Computed values

r2SCAN+rVV10 run on short-circuited Rh(110)/Pca2_1-HfO2(001)/Rh(110) heterostructure, 8 cation planes thick, fcc Rh strained to fit the film, abrupt single-domain model, polarization counted from cubic fluorite, polarized from bottom to top, with one O moved from the film's outermost layer into the electrode at the top interface, one per 79 Å², neutral cell, planes counted from the interface that the polarization points away from (remark: not checked against measurements) finished: energy shift of the bands in cation layer 1 upon defect formation (E_F set to zero) = -0.06 eV, energy shift of the bands in cation layer 2 upon defect formation (E_F set to zero) = -0.10 eV, energy shift of the bands in cation layer 3 upon defect formation (E_F set to zero) = -0.14 eV, energy shift of the bands in cation layer 4 upon defect formation (E_F set to zero) = -0.18 eV, energy shift of the bands in cation layer 5 upon defect formation (E_F set to zero) = -0.22 eV, energy shift of the bands in cation layer 6 upon defect formation (E_F set to zero) = -0.25 eV